compound  system  method  remark  isotropic ¹⁴N hfcc [MHz]  ¹⁴N anisotropic hyperfine constant b (A∥ = a + 2b) [MHz]  net unpaired spin inside the atomic Voronoi polyhedron [electrons]
w-AlN  Zr_Al-B_Al associate, charge -1, spin 1, about Cs symmetry, nucleus: N with 1 B at 1.45 Å, 2 Al at 1.91 Å and 1 Zr at 2.13 Å, 2.13 Å from the atom with the most spin  DD-PBE0 on HSE06 geometries  sensitive to the k-mesh  9.68  1.22  0.080